Computed values

B-site Be adjacent to B-site Al (BeB–AlB) in h-BN (at the measured lattice, charge 0, spin 1/2, about C1 symmetry, nucleus: B with 3 N at 1.41 to 1.44 Å, 1.41 Å from the atom with the most spin) was studied in DD-PBE0 on HSE06 geometries, where its isotropic ¹¹B hyperfine coupling a equals -24.5 MHz, its axial ¹¹B hyperfine coupling b (A∥ = a + 2b) equals 3.56 MHz, its quadrupole coupling eQVzz/h of ¹¹B equals 3.86 MHz and its net spin on the atom (in its Voronoi cell) equals -0.001 electrons.